Computed values

| crystal | space group | system | functional | remark | result | experimental value |
|---|---|---|---|---|---|---|
| Li₇Mg₅Ni₄Ag₂ | Cm, no. 8 | -1% (001) biaxial strain | r2SCAN meta-GGA | - | electronic density of states near the Fermi level (within about 0.4 eV) 0.391 states/eV per atom; elastic strain energy 1.022 meV/atom; average in-plane normal stress (+ tensile, − compressive) -1.076 GPa | - |
| NaLi2CrF6 | R-3 | - | r2SCAN meta-GGA | - | total magnetic moment per atom 0.30 μ_B/atom | - |
| WZrSe₃Te | P3̄m1, no. 164 | at the lattice parameters of WMoSe₃Te | r²SCAN+rVV10 | - | electronic density of states near the Fermi level (within about 0.4 eV) 0.234 states/eV per atom | - |
| La4AgO7 | C2/m | - | r2SCAN meta-GGA | - | V/N 15.7 Å³ per atom | - |
| SrCaS₂O₈ | R3̄, no. 148 | +1.6% uniaxial strain parallel to [0001] | DFT (PBEsol) | - | me* 0.49 m0 | - |
| Sb₂Ga₂SSe₅ | Cm, no. 8 | -1.5% uniaxial strain parallel to [001] | HSE06+D3 | - | cell length a 20.03 Å; b 3.736 Å; c-axis length 6.782 Å; mass density 5.533 g/cm^3; average nearest-neighbour interatomic distance 2.576 Å; minimum first-shell coordination distance d_min of Ga 2.452 Å | - |
| MoWB₄ | R3m, no. 160 | - | LAK | - | electronic density of states near the Fermi level (within about 0.4 eV) 0.275 states/eV per atom | - |
| K2SiS3 | C2/m | - | PET-MAD-S 1.6 (machine-learned potential) | - | V/N 27.2 Å³ per atom | - |
| BAl3P3As | P3m1 | - | mBEEF | - | V/N 18.8 Å³ per atom | - |
| Au₂Nb₂SeS₅ | Cm, no. 8 | - | DFT (PBEsol) | - | electronic density of states near the Fermi level (within about 0.2 eV) 0.066 states/eV per atom | - |
| Na₄SrCSe | P6̄m2, no. 187 | - | MACE-MPA-0 (machine-learned potential) | doubtful: it relaxed to a cell whose proportions differ from the given one's by over 8% | V/N 25.9 Å³ per atom | - |
| C₁₀H₁₂N₂O₈Te₂ | P1̄, no. 2 | - | rVV10 | - | min. optical phonon freq. at Γ (imag. as negative) 40.37 cm-1 | - |
| Ni₃AgCu₂Sb₂ | R3m, no. 160 | - | MACE-MPA-0 (machine-learned potential) | without LO-TO splitting | top zone-centre optical mode 175 cm-1 | - |
| Cd₂LaRh | Cmcm, no. 63 | +3% uniaxial strain parallel to [010] | r2SCAN meta-GGA | - | V/N 23.1 Å³ per atom | - |
| Hf₃PtS₇Se | P3m1, no. 156 | - | rev-vdW-DF2 | - | bulk modulus 41 GPa | - |
| Ga₅P₄As | R3̄m, no. 166 | at the lattice parameters of In₅P₄As | r²SCAN+SOC | - | calculated band-gap energy 0.00 eV | unstrained GaP0.8As0.2 (alloy, F-43m): band gap 2.06 eV (polycrystal, indirect, photovoltaic and luminescence) |
| BaCaMn₄As₄ | Pm, no. 6 | - | DFT (PBEsol) | - | V/N 18.9 Å³ per atom | - |
| beta-O | R3̄m, no. 166 | P = 1.5 GPa | HSE06+D3 | - | average nearest-neighbour interatomic distance 1.209 Å; minimum first-shell coordination distance d_min of O 1.209 Å; maximum distance from O to its first-shell neighbors 1.209 Å | - |
| Sr₂CdGeN | P2₁/m, no. 11 | -1% (001) biaxial strain | HSE06 hybrid DFT | - | electronic density of states near the Fermi level (within about 0.2 eV) 0.347 states/eV per atom; elastic strain energy 1.567 meV/atom; average in-plane normal stress (+ tensile, − compressive) -1.065 GPa | - |
| Be₂ZnHg₅S₈ | C2, no. 5 | - | MACE-MPA-0 (machine-learned potential) | - | bulk modulus 59 GPa | - |
| Ni₅AgCu₄Sb₂ | Cm, no. 8 | - | HSE06 hybrid DFT | - | electronic density of states near the Fermi level (within about 0.4 eV) 0.342 states/eV per atom | - |
| Li₂TaO₃ | C2/c, no. 15 | - | HSE06 hybrid DFT | doubtful: it includes the strain energy of another functional's geometry | ΔHf -2.41 eV atom⁻¹ | - |
| HfMo₃Se₂Te₆ | P3m1, no. 156 | uniaxially strained by +2.4% along [0001], zero transverse strain | rev-vdW-DF2 | - | electronic density of states near the Fermi level (within about 0.4 eV) 0.289 states/eV per atom | - |
| SrLaCu₂Ge₁₂ | I4/mmm, no. 139 | +0.5% (100) biaxial strain | GAM | - | electronic density of states near the Fermi level (within about 0.4 eV) 0.441 states/eV per atom | - |